Calculated properties

Mo₃Nb [P2₁/m] by r²SCAN → mean distance from the Nb site to its 12 nearest neighbours 2.907 Å